* amorphous SiO₂ with a surface OH density of 4.1 nm⁻², band of the bend of OH bonded to Si (mixed with the rock of CH3 bonded to N; 2 modes per cell) at the reacting site after the step O-H* + O-Hf(C5H5)(NMe2)2* → (O)2Hf(C5H5)(NMe2)* + HNMe2 (earlier: HfCp(NMe2)3 binds at O-H and loses NMe2 as HNMe2), computational cell 1.5 nm² in area: rev-vdW-DF2 (remark: such values missed their lab check in r2SCAN+rVV10; one small patch, and a learned potential made the glass; the product may have lower forms) harmonic vibrational frequency (intensity-weighted average) 1122 cm⁻¹
* Sb in place of one Rh atom in the top plane of the Rh(111) surface: r²SCAN+rVV10 on rescaled rev-vdW-DF2 geometries (remark: the same calculation in rev-vdW-DF2 missed its lab check on pure metals; the slab may have a lower magnetic state) substitutional incorporation energy (Sb source: gaseous SbH₃ minus 3/2 H₂, Rh sink: crystalline Rh) -3.51 eV, segregation energy relative to the equivalent site 4.3 Å below the surface (negative if this site is favored) -1.74 eV
* a shorted capacitor of polar (Pca21) Hf0.5Zr0.5O2 (111) between N-ended WN(0001) electrodes, 6 cation planes thick, ordered alloy, NiAs-type WN strained to fit the film, abrupt single-domain model, polarization counted from cubic fluorite, at the interface that the polarization points toward: r²SCAN+rVV10 (remark: not checked against measurements; an electrode reconstructed) interface distance d from the film's terminal cations to the electrode's first atomic layer 2.13 Å, intralayer buckling of the electrode's 1st layer 0.20 Å, electrode Bader charge (half nearest the interface) -3.47 e/nm², mean QTAIM charge of the outermost O atoms in the film -1.07 e, maximum vertical offset Δz of the film's O from its outermost cations (positive toward the electrode) 0.87 Å
* amorphous In-Zn oxide (In:Zn = 1:3), O vacancy holding two H (charge +1; as two H on metals; the missing O was bonded to 2 In and 2 Zn; nearest metals Zn at 1.8 Å, Zn at 2.4 Å, In at 2.5 Å, In at 2.6 Å and Zn at 2.7 Å): r2SCAN (remark: not checked against measurements; a learned potential made the glass; the structure isn't a minimum in HSE06; this form is never the stable one in HSE06) rms width of the whole ESR spectrum from In, Ga and H hyperfine coupling 14.2 mT, standard deviation of the full EPR spectrum due to In, Ga and H hyperfine splittings excluding the largest-contributing nucleus 10.3 mT, spin participation ratio (as a fraction of a cell of about 150 atoms) 0.081
* isolated neutral Se–Kr atom pair, lowest electronic state identified: scalar-relativistic r²SCAN energy of the highest occupied orbital at an internuclear distance of 0.7 Å -3.60 eV, energy of the highest occupied orbital at an internuclear distance of 0.8 Å -3.71 eV, energy of the highest occupied orbital at an internuclear distance of 0.9 Å -3.84 eV, energy of the highest occupied orbital at an internuclear distance of 1 Å -3.97 eV, energy of the highest occupied orbital at an internuclear distance of 1.1 Å -4.09 eV, energy of the highest occupied orbital at an internuclear distance of 1.2 Å -4.24 eV
* surface step Al(C₂H₅)₂* + TaCl₅* → Al(C₂H₅)₂Cl* + TaCl₄* on the aluminum-terminated (110) face of Al₃Ta: rev-vdW-DF2 (remark: this method puts whole depositions too far uphill; the program warned about an electronic state) reaction energy at infinite separation of the adsorbed species -1.43 eV
* low-density amorphous structure of InGaZnO₄ at 4.75 grams per cubic centimetre, In atom (bonded to 6 O; 3.63 Å from the defect) at an O vacancy holding one H (charge -1; as H on metal; the missing O was bonded to 2 Ga and 1 Zn; nearest metals Zn at 1.7 Å, Ga at 1.7 Å, Ga at 2.9 Å, Ga at 3.5 Å and In at 3.8 Å): r2SCAN (remark: not checked against measurements; a learned potential made the glass; metals trap two of the electrons, and in HSE06 such forms are almost never as stable as charge +1; without the cell's charged background, about 0.2 eV higher per unit of positive charge; with the core hole its sign may differ) initial-state In 1s core-level shift (CLS) from the mean In binding energy in the defect-free film 0.07 eV, In 1s BE shift (initial state only, same atom, defective minus pristine) -0.03 eV
* CuAu-type LiBi, r2SCAN-relaxed structure: PBEsol resistivity–mean free path product for transport along a, constant-λ approximation 8.63 ×10⁻¹⁶ Ω m², resistivity–mean free path product for transport along c, constant-λ approximation 16.2 ×10⁻¹⁶ Ω m², resistivity × mean free path (constant MFP, based on direction-averaged conductivity) 10.2 ×10⁻¹⁶ Ω m²
* bare copper(111), reaction HfCp(NMe2)3 → Hf(C5H5)(NMe2)2* + NMe2* (HfCp(NMe2)3 = (cyclopentadienyl)tris(dimethylamido)hafnium) at a full inhibitor layer of methanesulfonic acid (bound by MeSO3H → CH3SO3* + ½ H2; 5.4 per nm²), less one molecule per cell,, 1.48 nm² of surface per supercell: rev-vdW-DF2//r²SCAN+rVV10 (remark: not checked against measurements; an unconfirmed saddle; the inhibitors move aside, over an unknown barrier; the reference layer relaxed to a lower form) transition-state energy referenced to the reactants at infinite separation 1.14 eV, barrier height measured from the adsorbed state 1.86 eV, shift of the transition-state energy by the inhibitor, inhibited less uninhibited surface, each at its best site 1.33 eV
* Zn-doped GaAs (F-43m, 6.25% of Ga sites substituted, 1.4×10²¹ cm⁻³), without spin-orbit coupling, periodic arrangement of neutral dopant atoms, undoped bulk r2SCAN cell dimensions: TASK on r²SCAN geometries (remark: not checked against measurements) valence band maximum relative to the Fermi level 0.340 eV, depth of the Fermi level below the CBM 1.880 eV
* polar orthorhombic (Pca21) HfO2 with Ti on 6.25% of the cation sites, (111) film at +2% biaxial strain, one quasi-random Hf30Ti2O64 cell, lowest unconstrained path found for polarization reversal in 32 formula units: HSE06 on r²SCAN+rVV10 geometries calculated band-gap energy (at the transition state) 4.58 eV
* bare ruthenium(0001), reaction HfCl4 → HfCl3* + Cl* at a full inhibitor layer of N,N-dimethylaniline (bound by PhNMe2 → C8H10N* + ½ H2; 1.9 per nm²), 10 Pa gas pressure, 1.57 nm² cell: transition-state theory on optB88-vdW//r²SCAN+rVV10 (remark: not checked against measurements; from a constrained structure, not a true saddle; the inhibitors move aside, over an unknown barrier; the product can fall back, so it assumes a further step that takes 1 s; the top may be a constrained point on the way into the layer; with estimated vibrations) log10 of the net turnover frequency in s⁻¹ at 150 °C, neglecting competing reactions -13.1, log10 of the net turnover frequency in s⁻¹ at 250 °C, neglecting competing reactions -13.2, log10 of the net turnover frequency in s⁻¹ at 350 °C, neglecting competing reactions -13.1
* amorphous In-Ga oxide (In:Ga = 1:1), O atom (bonded to 2 In and 1 Ga at 1.86 to 2.17 Å), defect-free, quenched sample 2: r²SCAN with semicore states (remark: such values missed their lab check; a learned potential made the glass) electric quadrupole coupling constant C_Q of the O-17 nucleus 5.48 MHz
* bare m-HfO₂(001) surface, etch step CH2F2(g) → CH2F (on 1 Hf and 1 O) + F (on 2 Hf) (CH2F2 breaking its C-F bond), periodic surface cell, 1.06 nm² in area: r²SCAN+rVV10 (remark: not checked against measurements; the surface is metastable, as it has a lower form) pre-reaction adsorption energy, negative for a bound state -0.83 eV, product energy with respect to the separated reactants -3.52 eV
* Ti–O bond cleavage in Ti(OH)₃-OTi(OH)₃ (TiO₂ cluster model) by HF₂⁻ and NH₄⁺ in aqueous solution, 1 M pre-complexed etchant, +3 explicit H2O, new metal-ligand bond forms first: ωB97M-V/SMD//B3LYP-D4 (remark: this method missed its lab check; includes the metal's uptake of water; the metal may hold too few waters; forms with a further bridge, which can be much lower, were left out) electronic energy of the reactant complex relative to the isolated reactants -64.0 kJ mol⁻¹, relative electronic energy of TS1 (Ti–F bond forming, separated reactants = 0) -57.3 kJ mol⁻¹, electronic energy of the first intermediate (bond intact, new non-water ligand on the metal) relative to the separated reactants -107.4 kJ mol⁻¹, electronic energy of TS2 (Ti–F bond formation) relative to separated reactants -94.9 kJ mol⁻¹, IM2 electronic energy vs. isolated reactants (non-water ligand added to metal, target bond unbroken) -150.9 kJ mol⁻¹, electronic energy of the titanium–oxygen bond cleavage transition state (TS3) referenced to the infinitely separated reactants -91.8 kJ mol⁻¹
* elementary step Mo(NH₂)* → Mo(NH)* + H* on β-Mo₂N(001) (Mo/N termination): harmonic transition-state theory on RPBE//rev-vdW-DF2 (remark: the program warned about an electronic state) log10(k_rev/s⁻¹) at 300 °C, per site at unit coverages 2.4
* diamond cubic elemental silicon, complex formed by substitutional C and a lattice vacancy, charge +1, C3v symmetry, local vibrational mode: the only one, 2-fold degenerate: RPBE at r²SCAN's lattice ω_harm (64-site cell, 1 k-point) 709 cm⁻¹
* zinc-blende gallium(III) arsenide, interstitial Fe, defect charge +1, spin moment 3 μ_B, concentration 1·10²⁰ cm⁻³, neglecting scattering by free electrons and holes: r²SCAN + T-matrix and Boltzmann transport (remark: this method missed its lab check on dopants that give free carriers; the defect's scattering is probably a little low; leaves out scattering by the defect's spin or reorientation) drop in κ_lat at T = 300 K 45 %, 300 K thermal resistivity rise due to defects 19 m K/kW
* gas-phase dissociative electron attachment e⁻ + In(O)Me → InMe⁻ + O: r²SCAN-D4//ωB97X-D3(BJ) (remark: not checked against measurements) thermochemical threshold E_th(0 K) 3.31 eV
* the gas-phase reaction SiMe3(OtBu) → SiMe3(OH) + Me2C=CH2: CCSD(T)//PBE0-D3(BJ) (remark: not checked against measurements) molar enthalpy of reaction, Δ_rH_m, at 298 K 55.5 kJ mol⁻¹
* amorphous ternary oxide containing indium and zinc in a mole ratio of 1 to 1, O atom (neighbours Zn at 1.92 Å (which has 4 O), Zn at 2.02 Å (4 O), In at 2.13 Å (6 O), Zn at 2.45 Å (5 O); 2.28 Å from the defect) at an O vacancy (charge 0; the missing O was bonded to 1 In and 3 Zn; nearest metals In at 1.5 Å, Zn at 1.7 Å, Zn at 2.4 Å, Zn at 2.4 Å and In at 3.4 Å): r²SCAN ΔSCF (remark: not checked against measurements; a learned potential made the glass) O 1s XPS binding energy shift vs. the mean over O atoms in the defect-free film -0.44 eV
* gas-phase dissociation GeMe2Br → GeMeBr + CH3: B2GP-PLYP-D3(BJ)//ωB97X-D3(BJ) (remark: not checked against measurements) D_0 1.71 eV
* hybrid organosilica glass (SiCOH) with CH₂ substituted for one in four bridging oxygens (simulation cell Si₃₂C₁₆O₄₈H₃₂), reaction Si-O + NH3 → Si-NH2 + H-O of one molecule with one Si-O bond, scission of a representative 1.64 Å bond, with 2 O and 2 C around the attacked silicon and 2 Si subtending 131° at the leaving oxygen: rev-vdW-DF2 on r²SCAN+rVV10 geometries (remark: the same calculation in r2SCAN+rVV10 missed its lab check on reaction energies; the glass is a bond-switching model; other bonds change too) Δ_rE relative to the infinitely separated molecule and glass, negative if exoergic 1.36 eV
* hydrogenated amorphous carbon (a-C:H) with 36% H (modelled as C96H54), one Ar atom, at one cell's bottleneck, centred 1.6 Å from the nearest atom of the undisturbed glass, closest contact Ar to H 2.04 Å: r²SCAN+rVV10 (remark: not checked against measurements; the glass is a bond-switching model) activation energy of permeability (peak of the lowest-barrier path across the glass, gas-phase reference) 2.32 eV, overall diffusion barrier along the optimal minimum-energy path (MEP) through the glass, referenced to the lowest-energy site 2.36 eV, ZPE correction to the activation energy of permeation 0.03 eV
* vanadium–vacancy pair, with V substituting for W and the vacancy on the S sublattice, in free-standing single-layer 2H-WS₂: r²SCAN+rVV10 (remark: such values missed their lab check) (+1/0) defect level above the top of the valence band -0.26 eV, (+1/0) defect level below the bottom of the conduction band 2.24 eV, defect level ε(+1/0) with respect to the vacuum level -6.22 eV, (0/-1) defect level above the top of the valence band 0.66 eV, (0/-1) defect level below the bottom of the conduction band 1.31 eV, defect level ε(0/-1) with respect to the vacuum level -5.29 eV
* gaseous thiophene: binary-encounter-Bethe (BEB) theory on Hartree-Fock orbitals with an ωB97M-V threshold (remark: not checked against measurements) total electron-impact ionization cross section Q_ion(70 eV) 11.9 Å², total electron-impact ionization cross section Q_ion(100 eV) 11.4 Å², total electron-impact ionization cross section Q_ion(200 eV) 8.92 Å², total electron-impact ionization cross section Q_ion(500 eV) 5.16 Å², total electron-impact ionization cross section Q_ion(1000 eV) 3.11 Å²
* the gas-phase oxidative addition RhCp(CO) + Si2H6 → Rh(SiH3)2Cp(CO): ωB97X-D3(BJ) reaction entropy ΔS_r (298 K, 1 bar) -175.9 J/(mol K), reaction zero-point energy change ΔE_ZPE 13.6 kJ mol⁻¹
* rock-salt magnesia, Mg-site Cu: HSE06 (remark: this method missed its lab check on levels) full width at half maximum of the emission band at 300 K for hole capture at charge -1 0.78 eV
* Ti adsorbed on free-standing single-layer h-BN: HSE06 (remark: such sites, shapes and spins missed their lab check) total spin magnetisation (q = +2) 2 μB, shortest Ti–N interatomic distance at charge +2 2.24 Å, Bader charge of the Ti atom in charge state +2 1.53 e, total spin magnetisation (q = +1) 3 μB, shortest Ti–N interatomic distance at charge +1 2.38 Å, Bader charge of the Ti atom in charge state +1 0.98 e
* contact between hcp Ru(0001) (bottom) and fcc Ir(111) (top), lowest layer listed first, strain within 0.3%, close-packed rows parallel: PBEsol+SOC + Landauer transport (remark: the same calculation in r2SCAN missed its lab check; an idealized interface) Sharvin-corrected specific resistance 0.319 fΩ m², mean probability of electron backscattering into the lower Ru for incidence from that side 31.7 %, ⟨R⟩ for electrons impinging from the top Ir lead 39.1 %, Landauer conductance divided by cross-sectional area 1.112 ×10¹⁵ S/m²
* Si_Al at the 180° domain wall parallel to (10-10) in hexagonal wurtzite AlN, zigzag inversion domain boundary (IDB*), charge state q = +1, one defect per 93 Å² of wall, planar wall motion: PBEsol on r²SCAN+rVV10 geometries (remark: not checked against measurements; uncorrected for its images' field, which can attract the wall) energy barrier for the DW to step through the point defect, easy direction of motion 3.313 eV, energy barrier for the domain wall to step through the defect in the harder direction 3.445 eV, overall migration barrier of the domain wall past the defect in the easier direction 3.354 eV, highest overall energy barrier for domain-wall motion past the defect in the harder direction 3.445 eV
* Ta2N (P-31m), Ru migration by the vacancy mechanism, on Ta's site, paired with a vacancy of Ta: r2SCAN (remark: not checked against measurements; activation energies built on it missed their lab check) in-plane migration barrier, (001) plane 3.44 eV, upper bound on the barrier to 3D long-range migration, E_m 3.62 eV, maximum saddle-point energy of the dopant-moving jumps, with the lowest dopant–vacancy pair as zero 2.69 eV